First-principles data

[PBEsol on HSE06 geometries] HfZrO4 [Pc], W on Hf's site next to interstitial H, polar orthorhombic phase, Hf and Zr in alternate (001) planes, charge -1, spin 1, about C1 symmetry, nucleus: O with 1 W at 2.10 Å, 1 Hf at 2.14 Å and 1 Zr at 2.14 Å, 2.1 Å from the atom with the most spin: isotropic hyperfine parameter a for ¹⁷O = -0.19 MHz, anisotropic part b of the ¹⁷O hyperfine interaction (A∥ = a_iso + 2b) = -2.84 MHz, C_Q(¹⁷O) = -2.25 MHz, ∫(ρ↑ − ρ↓) dV over the atom's Voronoi cell = 0.070 electrons
[r²SCAN on HSE06 geometries] anatase titanium(IV) oxide [I41/amd], nearest-neighbor H_i–Al_Ti pair, charge +1, spin 1/2, about Cs symmetry, nucleus: O with 3 Ti at 1.92 to 1.99 Å, 2.73 Å from the atom with the most spin, mean of 2 alike (remark: a lower, rearranged state exists; in a test radical the isotropic part was over 25% off the all-electron value): isotropic hyperfine parameter a for ¹⁷O = -10.2 MHz, anisotropic part b of the ¹⁷O hyperfine interaction (A∥ = a_iso + 2b) = -7.53 MHz
[hybrid DFT (HSE06)] monoclinic HfO2 [P21/c], In on Hf's site next to interstitial Li, charge +1, spin 1/2, about C1 symmetry, nucleus: O with 2 Hf at 2.06 to 2.13 Å, 1 Li at 2.13 Å and 1 In at 2.15 Å, 4.95 Å from the atom with the most spin: isotropic hyperfine parameter a for ¹⁷O = -4.46 MHz, anisotropic part b of the ¹⁷O hyperfine interaction (A∥ = a_iso + 2b) = -4.21 MHz, ∫(ρ↑ − ρ↓) dV over the atom's Voronoi cell = 0.023 electrons, site-projected net spin of s character (PAW sphere) = 0.001 electrons, N_p↑ − N_p↓ in the atom's PAW sphere = 0.021 electrons
[r²SCAN on HSE06 geometries] rutile GeO2 [P42/mnm], Ni on Ge's site, charge -2, spin 1, about D2h symmetry, nucleus: O with 2 Ge at 1.81 Å and 1 Ni at 1.99 Å, 1.99 Å from the atom with the most spin, mean of 4 alike (remark: in a test radical the isotropic part was over 25% off the all-electron value): isotropic hyperfine parameter a for ¹⁷O = -28.9 MHz, anisotropic part b of the ¹⁷O hyperfine interaction (A∥ = a_iso + 2b) = -4.98 MHz
[DD-PBE0 on HSE06 geometries] beta-Ga2O3 [C2/m], Ge on Ga's site next to Zn on Ga's site, charge +1, spin 1/2, on the Ga site with 4 O at a mean 1.84 Å and the Ga site with 4 O at a mean 1.84 Å, about C1 symmetry, nucleus: O with 2 Ga at 1.91 to 2.03 Å and 1 Zn at 2.01 Å, with the most spin: isotropic hyperfine parameter a for ¹⁷O = -71.1 MHz, anisotropic part b of the ¹⁷O hyperfine interaction (A∥ = a_iso + 2b) = -114 MHz, C_Q(¹⁷O) = -10.0 MHz, ∫(ρ↑ − ρ↓) dV over the atom's Voronoi cell = 0.730 electrons
[DD-PBE0 on HSE06 geometries] monoclinic zirconium oxide, nearest-neighbor v_O–Ta_Zr pair, charge 0, spin 1/2, on the O site with 4 Zr at a mean 2.21 Å, about C1 symmetry, nucleus: O with 1 Ta at 2.04 Å and 2 Zr at 2.07 to 2.15 Å, 2.04 Å from the atom with the most spin: isotropic hyperfine parameter a for ¹⁷O = 0.82 MHz, anisotropic part b of the ¹⁷O hyperfine interaction (A∥ = a_iso + 2b) = -4.57 MHz, C_Q(¹⁷O) = -1.63 MHz, ∫(ρ↑ − ρ↓) dV over the atom's Voronoi cell = 0.052 electrons
[hybrid DFT (HSE06)] zirconium(IV) silicate [I41/amd], nearest-neighbor H_i–F_O pair, charge +1, spin 1/2, about C1 symmetry, nucleus: O with 1 Si at 1.62 Å and 2 Zr at 2.13 to 2.27 Å, 2.27 Å from the atom with the most spin (remark: this charge is never the stable one): isotropic hyperfine parameter a for ¹⁷O = 1.62 MHz, anisotropic part b of the ¹⁷O hyperfine interaction (A∥ = a_iso + 2b) = -1.29 MHz, C_Q(¹⁷O) = -2.98 MHz, quadrupolar asymmetry parameter η_Q = 0.54, ∫(ρ↑ − ρ↓) dV over the atom's Voronoi cell = 0.016 electrons, N_p↑ − N_p↓ in the atom's PAW sphere = 0.001 electrons
[DD-PBE0 on HSE06 geometries] cubic Y2O3 [Ia-3], Bi on Y's site, charge -1, spin 1/2, on the Y site with 6 O at a mean 2.28 Å, about C3 symmetry, nucleus: O with 4 Y at 2.25 to 2.32 Å, 5.69 Å from the atom with the most spin, mean of 3 alike (remark: this charge is never the stable one): isotropic hyperfine parameter a for ¹⁷O = -1.29 MHz, anisotropic part b of the ¹⁷O hyperfine interaction (A∥ = a_iso + 2b) = -0.29 MHz, C_Q(¹⁷O) = -0.85 MHz, ∫(ρ↑ − ρ↓) dV over the atom's Voronoi cell = 0.001 electrons